## CsKTe₃ (Cmc2₁)
G0W0 with the Wannier-Mott model (from r2SCAN) results
remark: with the binding by the Wannier-Mott model
theoretical optical gap E_opt from G_0W_0 plus the Bethe-Salpeter equation: 1.21 eV

## YAG (Y3Al5O12) (Ia-3d)
G0W0 with the Bethe-Salpeter equation (from r2SCAN) results
theoretical optical gap E_opt from G_0W_0 plus the Bethe-Salpeter equation: 6.65 eV
G0W0-BSE energy of the first direct exciton: 6.65 eV
theoretical binding energy of the exciton associated with the optical gap: 0.79 eV
measured: band gap 6.6 eV (garnet)